DFT results

[r²SCAN] EuZn7Ni8(CN)32 (P-42m) (remark: the magnetic order is undecided): largest atomic moment = 6.59 μB, magnetisation = 0.06 T, lead of parallel spins over the best other order = 0.0 meV per magnetic atom